compound  symmetry  system  functional  result
BeAuAlO3  R3m, No. 160  wavelength: 1064  crystal optics for second-harmonic generation (r2SCAN's bands, shifted to HSE06's gap)  short-wavelength phase-matching limit of the SHG output 635 nm
SnI2O6F2  P21  -  crystal optics for second-harmonic generation (r2SCAN's bands, shifted to HSE06's gap)  short-wavelength phase-matching limit of the SHG output 254 nm; Δn at 800 nm 0.248; spatial walk-off in the optimum phase-matching direction for SHG of 800 nm light 5.4 °